| formula | symmetry | system | functional | formation energy [eV/atom] |
|---|---|---|---|---|
| tetragonal Bi1 Ge1 S4 | I-42m | - | r2SCAN+rVV10 | -0.1 |
| rhombohedral Sb3 Sc1 Te6 | R-3m | - | r2SCAN+rVV10 | -0.4 |
| monoclinic yttrium silicide (Y3Si5) | P2_1/c | spin-restricted | r2SCAN | -0.7 |
| tetragonal hafnium manganese carbide (HfMn2C2) | P-42_1m | - | r2SCAN | -0.4 |
| monoclinic zirconium molybdenum oxide (ZrMoO5) | C2/c | - | r2SCAN | -2.7 |
| Hf3P2S3 | C2/m | - | r2SCAN+rVV10 | -1.4 |
| trigonal calcium gallium telluride (CaGa2Te4) | P-3m1 | - | r2SCAN | -0.8 |
| rhombohedral Cd1 Cs2 K4 P2 Te1 | R-3m | - | r2SCAN | -0.7 |
| monoclinic niobium technetium oxide (Nb5TcO15) | Cc | - | r2SCAN | -2.7 |
| tetragonal gallium aluminum nitride (Ga3AlN4) | I-42m | - | HSE06 | -0.8 |
| monoclinic Bi2 Ge1 S5 | P2_1/c | - | r2SCAN+rVV10 | -0.4 |
| orthorhombic lithium manganese vanadium oxide (LiMnVO4) | Pnma | - | r2SCAN+U+rVV10 | -2.3 |
| monoclinic silver scandium zirconium telluride (AgScZrTe4) | P2/m | - | r2SCAN+rVV10 | -1.0 |
| tetragonal barium rhodium selenide (Ba3RhSe5) | P4/mbm | - | r2SCAN | -1.6 |
| orthorhombic manganese scandium fluoride (MnScF7) | Imma | - | r2SCAN+U | -3.2 |
| monoclinic O7 Sb1 Ta2 | Cc | - | r2SCAN+rVV10 | -2.6 |
| orthorhombic vanadium tungsten nitride (VWN3) | Fddd | - | r2SCAN | -0.6 |
| orthorhombic intermetallic VFe6Ir2Ga3 | Imm2 | - | r2SCAN+rVV10 | -0.2 |
| monoclinic ruthenium aluminum silicide (RuAl2Si) | C2/m | - | r2SCAN | -0.5 |
| trigonal Sb2 Si2 Te1 | P3m1 | - | r2SCAN+rVV10 | 0.2 |
| monoclinic B2 O2 S1 | Cm | - | r2SCAN+rVV10 | -1.8 |
| monoclinic nickel scandium rhodium oxide (NiScRhO5) | P2_1/c | - | r2SCAN+U | -1.9 |
| monoclinic cesium strontium tin iodide (Cs2SrSnI6) | P2_1/c | - | r2SCAN | -1.5 |
| orthorhombic intermetallic Mn2Pd | Pnma | - | r2SCAN | -0.3 |
| BaY2Mg2C3 | P4/mmm | - | r2SCAN | -0.1 |
| monoclinic thallium tin sulfide (Tl4SnS4) | C2/m | - | r2SCAN+rVV10 | -0.5 |
| trigonal manganese rhenium oxide (Mn3ReO8) | P-3m1 | - | r2SCAN | -1.9 |
| UReO6 | P-3 | - | r2SCAN+rVV10 | -2.5 |
| rhombohedral hafnium manganese silicide (Hf2Mn3Si) | R-3m | - | r2SCAN | -0.4 |
| monoclinic indium oxide (In3O4) | C2/c | - | r2SCAN | -1.7 |
| orthorhombic palladium arsenide (Pd5As3) | Cmc2_1 | - | r2SCAN+rVV10 | -0.3 |
| trigonal Sb1 Se1 | P-3m1 | - | r2SCAN+D4 | -0.2 |